{"formula": "La2CoRh2Ni", "sg": "C2/m", "case": "-0.8% uniaxial strain along [010]", "xc": "r²SCAN", "density of states within about 0.2 eV of the Fermi level [states/eV per atom]": 0.712, "energy relative to the unstrained cell [meV/atom]": 0.402, "uniaxial stress, positive in tension [GPa]": -0.875}
{"formula": "HfNbCN", "sg": "P4/mmm, tetragonal", "xc": "BEEF-vdW", "density of states within about 0.2 eV of the Fermi level [states/eV per atom]": 0.376, "mean Fermi velocity [10⁵ m/s]": 7.507}
{"formula": "cubic Pt3Al", "case": "under biaxial strain of +1.6% in the (110) plane", "xc": "WC", "density of states within about 0.2 eV of the Fermi level [states/eV per atom]": 0.686, "mean Fermi velocity [10⁵ m/s]": 3.792}
{"formula": "Ta2Zr2VN5", "sg": "P-6m2, hexagonal", "xc": "WC", "density of states within about 0.2 eV of the Fermi level [states/eV per atom]": 0.413}